Computed values

Calculations on a Ga atom (bonded to 6 O at 1.92 to 2.06 Å) in amorphous indium gallium oxide with an atomic In:Ga ratio of 1:5 (undefected host, quenched structure no. 2) with HSE06 on r2SCAN geometries (remark: such values missed their lab check; a learned potential made the glass) yield a ⁷¹Ga quadrupole coupling C_Q (eQV_zz/h) of 10.6 MHz. With HSE06 on r2SCAN geometries, we obtain for a Ga atom (bonded to 4 O; to 5 O without the defect; 2.07 Å from the defect) at an O vacancy holding two H (charge +2; as one H on metal and a hydroxyl; the missing O was bonded to 2 In, 1 Ga and 1 Zn; nearest metals Zn at 2.0 Å, Ga at 2.1 Å, In at 2.5 Å, In at 2.9 Å and Ga at 3.2 Å) in amorphous InGaZnO_x (In/Ga/Zn molar ratio 1/2/1) (remark: such values missed their lab check; a learned potential made the glass) a ⁷¹Ga quadrupole coupling C_Q (eQV_zz/h) of 14.1 MHz. Calculations on a Ga atom (bonded to 4 O; 2.85 Å from the defect) at an O vacancy (charge 0; the missing O was bonded to 3 Ga; nearest metals Ga at 1.5 Å, Ga at 1.7 Å, Ga at 2.0 Å, Ga at 2.8 Å and Ga at 3.1 Å) in amorphous-phase Ga<sub>2</sub>O<sub>3</sub> with r2SCAN (remark: such values missed their lab check; a learned potential made the glass) yield a ⁷¹Ga quadrupole coupling C_Q (eQV_zz/h) of 24.0 MHz and an electric field gradient asymmetry parameter of 0.74. With r2SCAN, we obtain for a Ga atom (bonded to 4 O; 3.18 Å from the defect) at an O vacancy holding two H (charge +2; as one H on metal and a hydroxyl; the missing O was bonded to 2 In, 1 Ga and 1 Zn; nearest metals Ga at 1.9 Å, In at 2.2 Å, In at 2.6 Å, Zn at 2.6 Å and Zn at 3.5 Å) in low-density non-crystalline InGaZnO<sub>4</sub> (mass density 4.75 g/cm³) (remark: such values missed their lab check; a learned potential made the glass) a ⁷¹Ga quadrupole coupling C_Q (eQV_zz/h) of -16.1 MHz and an electric field gradient asymmetry parameter of 0.72. Calculations on a Ga atom (bonded to 5 O; 4.00 Å from the defect) at an O vacancy holding two H (charge +2; as one H on metal and a hydroxyl; the missing O was bonded to 1 In and 3 Zn; nearest metals Zn at 1.8 Å, In at 2.0 Å, Zn at 2.4 Å, Zn at 2.4 Å and In at 3.6 Å) in amorphous InGaZnO_x (In/Ga/Zn molar ratio 5/1/6) with HSE06 on r2SCAN geometries (remark: such values missed their lab check; a learned potential made the glass; includes a lasting rearrangement of the glass) yield a ⁷¹Ga quadrupole coupling C_Q (eQV_zz/h) of -17.8 MHz. With LAK on r2SCAN geometries, we obtain for a Ga atom (bonded to 4 O; 3.97 Å from the defect) at an O vacancy (charge 0; the missing O was bonded to 2 Ga and 1 Zn; nearest metals Ga at 1.5 Å, Ga at 1.8 Å, Ga at 3.2 Å, Zn at 3.3 Å and Zn at 3.4 Å) in amorphous In-Ga-Zn oxide (In:Ga:Zn = 1:1:2) (remark: such values missed their lab check; a learned potential made the glass; includes a lasting rearrangement of the glass) a ⁷¹Ga quadrupole coupling C_Q (eQV_zz/h) of -25.3 MHz. Calculations on a Ga atom (bonded to 5 O; 2.44 Å from the defect) at an O vacancy holding two H (charge +2; as one H on metal and a hydroxyl; the missing O was bonded to 4 Ga; nearest metals Ga at 1.8 Å, Ga at 2.0 Å, Ga at 2.2 Å, Ga at 2.2 Å and Ga at 3.3 Å) in amorphous indium gallium oxide with an atomic In:Ga ratio of 1:2 with LAK on r2SCAN geometries (remark: such values missed their lab check; a learned potential made the glass) yield a ⁷¹Ga quadrupole coupling C_Q (eQV_zz/h) of 18.5 MHz. With r2SCAN, we obtain for a Ga atom (bonded to 4 O at 1.83 to 1.90 Å) in amorphous gallium zinc oxide with an atomic Ga:Zn ratio of 1:5 (undefected host, quenched structure no. 1) (remark: such values missed their lab check; a learned potential made the glass) a ⁷¹Ga quadrupole coupling C_Q (eQV_zz/h) of 22.2 MHz and an electric field gradient asymmetry parameter of 0.21.